Computed values

Ta$_{2}$LiNaO$_{6}$ [R3, no. 146] was studied in MACE-MPA-0 (machine-learned potential), where its stiffness matrix element C44 equals 19.71 GPa, its highest zone-center phonon frequency of the computed cell equals 791.8 cm-1, its Hill-averaged Poisson ratio equals 0.281, its isotropic aggregate V$_{P}$ equals 4.298 km/s, its S-wave velocity of the polycrystalline material equals 2.372 km/s and its Debye temperature from elastic constants equals 338.8 K.